DFT results

1. beta-Gd2B4O9(10-1) slab, BO termination above O: DFT-r2SCAN displacement of surface oxygen atoms away from the middle of the slab -0.01 angstrom, displacement of surface boron atoms away from the middle of the slab -0.31 angstrom
2. cubic AlSb in F-43m, Sb on the Al site (SbAl): DFT-HSE06 ZPL energy for hole capture by the 0 charge state 0.98 eV, lattice reorganization energy λ (h⁺ capture, initial q = 0) 0.14 eV, ⟨ħω⟩ (h⁺ capture, initial q = 0) 31 meV, classical barrier for nonradiative hole capture in charge state 0 1.22 eV, emission maximum assuming radiative hole capture by a center of charge 0 0.84 eV, PL FWHM (300 K, hole capture, initial charge 0) 0.22 eV